{"compound": "ZnTiN2", "space_group": "P3m1", "method": "DFT-r2SCAN", "remark": "signs depend on the cell's orientation", "ionic contribution to the electro-optic coefficient r51 [pm/V]": 29.1, "ionic contribution to the electro-optic coefficient r22 [pm/V]": -0.61, "ionic contribution to the electro-optic coefficient r13 [pm/V]": -0.50, "ionic contribution to the electro-optic coefficient r33 [pm/V]": 1.83}
{"compound": "LiErS2", "space_group": "R-3m", "system": "hole transport", "method": "DFT-HSE06", "Seebeck coefficient S at T = 300 K and doping concentration 1e+18 cm⁻³ [μV K⁻¹]": 577, "Seebeck coefficient S at T = 300 K and doping concentration 1e+19 cm⁻³ [μV K⁻¹]": 378, "Seebeck coefficient S at T = 300 K and doping concentration 1e+20 cm⁻³ [μV K⁻¹]": 181, "Seebeck coefficient S at T = 300 K and doping concentration 1e+21 cm⁻³ [μV K⁻¹]": 60}
{"compound": "CaGa2SnO6", "space_group": "R-3", "system": "hole transport", "method": "r²SCAN with spin–orbit coupling", "maximum PF/τ at 300 K [×10¹⁰ W/(m K² s)]": 37, "maximum PF/τ at 600 K [×10¹⁰ W/(m K² s)]": 40, "maximum PF/τ at 900 K [×10¹⁰ W/(m K² s)]": 39}
{"compound": "Ca2VO3", "space_group": "P-3m1", "system": "at 300 K", "method": "r²SCAN+U", "lattice contribution to the thermal conductivity [W/(m K)]": 26, "monoisotopic lattice thermal conductivity [W/(m K)]": 27, "lattice thermal conductivity at a grain size of 100 nm [W/(m K)]": 16, "lattice thermal diffusivity αL [mm²/s]": 9.4, "isochoric heat capacity per unit volume [MJ/(m³ K)]": 2.76, "specific-heat-weighted anharmonic phonon linewidth in percent of frequency": 0.84}
{"compound": "NaLiSe", "space_group": "Pnma", "method": "DFT-r2SCAN", "V/N [Å^3/atom]": 19}
{"compound": "Ag2CdGeS4", "space_group": "I-42m", "system": "holes", "method": "r²SCAN with spin–orbit coupling", "remark": "The undoped crystal's own electrons and holes change the coefficient by 10 μV/K or more up to 10¹⁸ per cm³ at 900 K, and the second set's often at heavier doping and lower temperature too. Those values hang on the gap, and on giving electrons and holes the same relaxation time. r2SCAN usually makes a gap too narrow. HSE06 gives these bands a gap of 1.63 eV", "maximum PF/τ at 300 K [×10¹⁰ W/(m K² s)]": 18, "maximum PF/τ at 600 K [×10¹⁰ W/(m K² s)]": 41, "maximum PF/τ at 900 K [×10¹⁰ W/(m K² s)]": 54}
{"compound": "BaYTe2F", "space_group": "P4/mmm", "system": "at 300 K", "method": "r²SCAN+rVV10", "median phonon group velocity (heat-carrying modes, κ_max direction) [km/s]": 6.4, "median relaxation time of heat-carrying phonons along the highest-κ direction [ps]": 2.2}
{"compound": "HfZrS4", "space_group": "C2/m", "system": "at 300 K", "method": "r²SCAN+rVV10", "force from third-order IFCs as % of that from second-order IFCs at classical thermal displacements": 16, "percentage share of four-phonon interactions in the scattering of heat-conducting phonons": 9, "off-diagonal contribution to lattice thermal conductivity in percent": 2}
{"compound": "ScInS3", "space_group": "Cmc2_1", "system": "at 300 K", "method": "r²SCAN+rVV10", "50% thermal conductivity accumulation frequency [cm^-1]": 42, "90% thermal conductivity accumulation frequency [cm^-1]": 104}
{"compound": "La2Cu2O5", "space_group": "C2/m", "method": "DFT-r2SCAN", "average on-site force constant of La [N/m]": 182, "average on-site force constant of Cu [N/m]": 220, "average on-site force constant of O [N/m]": 141}
{"compound": "Mg6Sn2Si", "space_group": "Immm", "method": "r²SCAN with spin–orbit coupling", "remark": "The undoped crystal's own electrons and holes change the coefficient by 10 μV/K or more up to 10¹⁸ per cm³ at 300 K, up to 10¹⁹ at 600 K and up to 10²⁰ at 900 K, and the second set's often at heavier doping and lower temperature too. Those values, of which some even have their sign reversed, hang on the gap, and on giving electrons and holes the same relaxation time. r2SCAN usually makes a gap too narrow. HSE06 gives these bands a gap of 0.26 eV", "undoped a-axis Seebeck coefficient at 300 K [μV K⁻¹]": -122, "undoped a-axis Seebeck coefficient at 600 K [μV K⁻¹]": -87, "undoped a-axis Seebeck coefficient at 900 K [μV K⁻¹]": -79, "Seebeck coefficient Sb of the undoped material at 300 K [μV K⁻¹]": -30, "Seebeck coefficient Sb of the undoped material at 600 K [μV K⁻¹]": -109, "Seebeck coefficient Sb of the undoped material at 900 K [μV K⁻¹]": -109}
{"compound": "SrSnOTe", "space_group": "Pnma", "system": "at 600 K", "method": "r²SCAN+rVV10", "lattice thermal conductivity (κl) along [100] [W/(m K)]": 0.52, "b-axis lattice thermal conductivity [W/(m K)]": 0.90, "lattice thermal conductivity along [001] [W/(m K)]": 0.63}